TiMnGa$_{2}$ (space group Cmmm, no. 65), biaxially strained by +1.5% in the (001) plane by PBEsol -> lattice constant a 5.440 Å, lattice constant b 10.98 Å, lattice constant c 3.821 Å, density 7.052 g/cm³, mean distance to the nearest neighbour 2.658 Å, shortest distance from Ga to its first shell of neighbours 2.645 Å
WTiSi$_{4}$ (space group C2/m, no. 12) by LDA -> formation energy -0.48 eV/atom
YSc3GaN5 (space group R3m), on the lattice of YSc3InN5 by LDA -> computed smallest direct gap 1.145 eV
W$_{2}$Mo$_{2}$S$_{5}$Se$_{3}$ (space group Pm, no. 6), under uniaxial strain of +2.4% in the [100] direction by HSE06@PBE -> computed band gap 1.23 eV
MgZnO$_{2}$ (space group Cmmm, no. 65), biaxially strained by -1.6% in the (001) plane by PBE+D3 -> lowest optical phonon at the zone centre (negative if imaginary) 15.90 cm⁻¹
GaP, under uniaxial strain of -2% in the [110] direction by GW (G₀W₀@PBE) -> computed band gap 1.87 eV [measured: unstrained GaP (cubic, F-43m): band gap 2.26 eV (300 K)]
CsCu$_{3}$S$_{2}$ (space group C2/m, no. 12) by PBEsol -> density 5.714 g/cm³, mean distance to the nearest neighbour 2.446 Å, lattice constant a 14.45 Å, lattice constant b 3.856 Å, lattice constant c 8.654 Å, β of the conventional cell 110.8 °
Cd$_{4}$TeS$_{3}$ (space group P$\bar{4}$3m, no. 215) by PBE+D3(BJ) -> hole mass (harmonic mean over directions) 0.232 m_e
Sr$_{4}$CrO$_{6}$ (space group C2/c, no. 15) by PBE+U -> largest spin moment on one atom 2.100 μB
Cs$_{4}$DyV$_{3}$S$_{9}$ (space group R3, no. 146) by PBE -> volume 29.3 Å³/atom
CuAuSn$_{6}$Bi$_{2}$ (space group C2, no. 5) by MACE-MPA-0 (machine-learned potential) -> formation energy 0.00 eV/atom
Pt$_{3}$NiSi$_{4}$ (space group Pm, no. 6), biaxially strained by +2% in the (001) plane by RPBE -> density of states within about 0.2 eV of the Fermi level 0.262 states/eV per atom